Computed values

LDA gives cubic YAl2Sr [Fm-3m] an elastic constant C44 of 56.76 GPa, a Poisson's ratio (Hill average) of 0.246, a longitudinal speed of sound in a polycrystal of 4.928 km/s, a transverse speed of sound in a polycrystal of 2.859 km/s and an elastic Debye temperature of 324.1 K. PET-MAD-S 1.6 (machine-learned potential) predicts that hexagonal In3PAs2 [P63mc] has an elastic constant C44 of 22.82 GPa, a Poisson's ratio (Hill average) of 0.299, a Vickers hardness (empirical estimate) of 4.126 GPa, a longitudinal speed of sound in a polycrystal of 4.247 km/s, a transverse speed of sound in a polycrystal of 2.273 km/s and an elastic Debye temperature of 250.4 K. MACE-MPA-0 (machine-learned potential) gives CsLi2As [R-3m] an elastic constant C44 of 6.25 GPa and a Poisson's ratio (Hill average) of 0.224. PET-OMAD-S (machine-learned potential) predicts that Ca3Be2Cu2As4 [P-3m1] has an elastic constant C44 of 36.53 GPa, a Poisson's ratio (Hill average) of 0.237, a longitudinal speed of sound in a polycrystal of 5.279 km/s, a transverse speed of sound in a polycrystal of 3.099 km/s and an elastic Debye temperature of 385.7 K. PBEsol gives rhombohedral Cu5Pt3 [R-3m] an elastic constant C44 of 62.23 GPa, a Poisson's ratio (Hill average) of 0.349, a longitudinal speed of sound in a polycrystal of 4.618 km/s, a transverse speed of sound in a polycrystal of 2.222 km/s and an elastic Debye temperature of 316.5 K. MACE-MPA-0 (machine-learned potential) gives tetragonal SnSi6C [P-42m] an elastic constant C44 of 32.36 GPa, a Poisson's ratio (Hill average) of 0.342, a Vickers hardness (empirical estimate) of 3.944 GPa, a longitudinal speed of sound in a polycrystal of 5.734 km/s, a transverse speed of sound in a polycrystal of 2.809 km/s and an elastic Debye temperature of 353.5 K. PET-OMat-S (machine-learned potential) gives rhombohedral HgPdF6 [R-3] an elastic constant C44 of 19.54 GPa, a Poisson's ratio (Hill average) of 0.299, a longitudinal speed of sound in a polycrystal of 2.504 km/s, a transverse speed of sound in a polycrystal of 1.341 km/s and an elastic Debye temperature of 180.7 K. PET-OMat-S (machine-learned potential) gives Hf2RuNi [P4/mmm] an elastic constant C44 of 58.58 GPa, a Poisson's ratio (Hill average) of 0.344, a longitudinal speed of sound in a polycrystal of 4.341 km/s, a transverse speed of sound in a polycrystal of 2.115 km/s and an elastic Debye temperature of 277.6 K. SevenNet-l3i5 (machine-learned potential) gives tetragonal Al3MoNbTi3 [P4mm] (remark: doubtful: it relaxed to a cell whose proportions differ from the given one's by over 8%) an elastic constant C44 of 60.92 GPa and a Poisson's ratio (Hill average) of 0.381. PET-OMat-S (machine-learned potential) gives tetragonal La2CuGeAl6 [P4mm] an elastic constant C44 of 29.94 GPa, a Poisson's ratio (Hill average) of 0.302, a longitudinal speed of sound in a polycrystal of 5.026 km/s, a transverse speed of sound in a polycrystal of 2.675 km/s and an elastic Debye temperature of 326.1 K. SevenNet-l3i5 (machine-learned potential) gives rhombohedral SrB2HfO6 [R-3c] an elastic constant C44 of 23.49 GPa, a Poisson's ratio (Hill average) of 0.324, a longitudinal speed of sound in a polycrystal of 5.493 km/s, a transverse speed of sound in a polycrystal of 2.805 km/s and an elastic Debye temperature of 403.4 K. SevenNet-l3i5 (machine-learned potential) predicts that rhombohedral Zn3CdO4 [R3m] has an elastic constant C44 of 24.02 GPa, a Poisson's ratio (Hill average) of 0.383, a longitudinal speed of sound in a polycrystal of 5.324 km/s, a transverse speed of sound in a polycrystal of 2.315 km/s and an elastic Debye temperature of 327.3 K. PBEsol gives tetragonal NaRb5O2Te [P4/mmm] an elastic constant C44 of 5.20 GPa, a Poisson's ratio (Hill average) of 0.328, a longitudinal speed of sound in a polycrystal of 2.965 km/s, a transverse speed of sound in a polycrystal of 1.499 km/s and an elastic Debye temperature of 153.4 K. PET-OMAD-S (machine-learned potential) gives zircon-type lutetium orthoarsenate an elastic constant C44 of 46.14 GPa, a highest zone-centre vibration of the computed cell of 830.9 cm⁻¹, a Poisson's ratio (Hill average) of 0.298, a longitudinal speed of sound in a polycrystal of 5.371 km/s, a transverse speed of sound in a polycrystal of 2.883 km/s and an elastic Debye temperature of 407.0 K. PET-OMAD-S (machine-learned potential) predicts that trigonal B3As2Sb [P3m1] has an elastic constant C44 of 78.11 GPa, a Poisson's ratio (Hill average) of 0.204, a Vickers hardness (empirical estimate) of 13.32 GPa, a longitudinal speed of sound in a polycrystal of 6.507 km/s, a transverse speed of sound in a polycrystal of 3.966 km/s and an elastic Debye temperature of 528.8 K. EAM (force field) gives tetragonal TiW2Ta3 [P4/mmm] an elastic constant C44 of 108.2 GPa, a Poisson's ratio (Hill average) of 0.318, a longitudinal speed of sound in a polycrystal of 4.471 km/s, a transverse speed of sound in a polycrystal of 2.312 km/s and an elastic Debye temperature of 299.1 K.